Computed values

We ran DFT-HSE06 on O-deficient site (V_O) with added H close to the a-Al₂O₃/a-SiO₂ interface (2.6 Å from interface 1 on the amorphous Al₂O₃ side) (remark: one site in one model; the glass itself may hold the carrier; includes a wider rearrangement of the stack; an unsure charge correction; this method missed its lab check) and found that its defect level (+1/-1) above EV of a-Al₂O₃ is 4.62 eV.